DFT results

With r²SCAN+rVV10, we obtain for a neutral Sb atom on As's site in clean AlAs(001)-c(4×4)β surface (surface supercell of 1.28 nm²) (remark: this method missed its lab check) a segregation energy E(L1) − E(L8) of -1.15 eV, a segregation energy from the eighth atomic layer to the second atomic layer (a fourfold site next to two anions) (negative if favourable) of -0.54 eV, a segregation energy from the eighth atomic layer to the second atomic layer (a threefold site next to one anion) (negative if favourable) of -0.63 eV, a segregation energy from layer 8 to layer 4, negative if favorable of -0.20 eV and an energy of segregation from the 8th to the 6th atomic layer (negative when favoured) of 0.03 eV.